Calculated properties

When Cs3BiSb2O6 in P-3m1 is calculated with DFT (r2SCAN), the electron density of states mass is 0.70 m_e, the effective density of conduction states at 300 K is 1.5e+19 per cm³, the distance to the next conduction band is 0.00 eV, the hole mass is 0.40 m_e, the hole density of states mass is 0.38 m_e and the effective density of valence states at 300 K is 5.9e+18 per cm³. When Na2HfO6H6 in R-3, no. 148 is calculated with r2SCAN+rVV10, the electron density of states mass is 0.49 m_e, the effective density of conduction states at 300 K is 8.5e+18 per cm³, the distance to the next conduction band is 1.05 eV, the hole mass is 9.4 m_e, the hole density of states mass is 23 m_e and the effective density of valence states at 300 K is 2.8e+21 per cm³.